Simulation summary

formula & space group & system & theory & remark & calculated band gap E$_g$ [eV] \\
\hline
CuZn$_2$GaTe$_4$ & I$\bar{4}$2m & -0.8% biaxial strain in the (100) plane & r2SCAN & - & 1.15 \\
Zr$_4$S$_2$Se$_5$Te & P3m1 & on the lattice of Sn4S2Se5Te & r2SCAN-L & - & 0.00 \\
MgHgS$_2$ & R3m & at 3 GPa & PBEsol0 & - & 2.40 \\
CaY$_2$SnO$_6$ & R3 & - & DD-r2SCANH & - & 6.54 \\
Mg$_2$Cd$_4$SeTe$_5$ & P3m1 & - & HSE06 & - & 1.48 \\
PtGaGe & F$\bar{4}$3m & on the lattice of CoGaGe & HSE06 & - & 0.00 \\
Ba$_2$LaTaO$_6$ & C2/m & - & HSE06 & - & 5.10 \\
TiAg$_2$Sb & P4/mmm & - & HSE06 & - & 0.00 \\
Cs2CaBr2I2 & I4/mmm & - & HSE06 & - & 5.16 \\
CdHg$_3$Te$_4$ & I$\bar{4}$2m & +4.5% shear strain between [001] and [110] & r2SCAN0 & doubtful & 0.85 \\
In$_5$GaP$_5$As & Pmm2 & on the lattice of In5GaP5Sb & PBEsol+D3(BJ) & - & 0.17 \\
Y$_2$Sc$_3$In$_2$N$_7$ & R3m & -4.5% biaxial strain in the (0001) plane, other dimensions held & HSE06 & - & 1.32 \\